DFT results

| Formula | Symmetry | Method | Result |
|---|---|---|---|
| CrSeS | P63mc, #186 | HSE06 | theoretical minimum direct energy gap 0.76 eV |
| AuK4BrCl2 | P2/m, #10 | HSE06 | theoretical minimum direct energy gap 3.73 eV; theoretical energy gap including spin-orbit interaction 3.65 eV; theoretical E_g^dir (with SOC) 3.65 eV |
| RbPtP2O8 | P-3, #147 | HSE06 | theoretical minimum direct energy gap 0.33 eV |
| Bi2RaO4 | C2/m, #12 | HSE06 | theoretical minimum direct energy gap 3.70 eV; theoretical energy gap including spin-orbit interaction 3.53 eV; theoretical E_g^dir (with SOC) 3.55 eV |
| MoCrO3 | R-3, #148 | HSE06 | theoretical minimum direct energy gap 2.87 eV |
| LiBaInSb2 | I-4m2 | HSE06 | theoretical minimum direct energy gap 0.59 eV; theoretical energy gap including spin-orbit interaction 0.31 eV; theoretical E_g^dir (with SOC) 0.48 eV |
| ZnCd3S4 | P-43m, #215 | HSE06 | theoretical minimum direct energy gap 2.33 eV; theoretical energy gap including spin-orbit interaction 2.31 eV |
| C9H12INO3 | P21 | HSE06 | theoretical minimum direct energy gap 4.74 eV; theoretical energy gap including spin-orbit interaction 4.62 eV; theoretical E_g^dir (with SOC) 4.66 eV |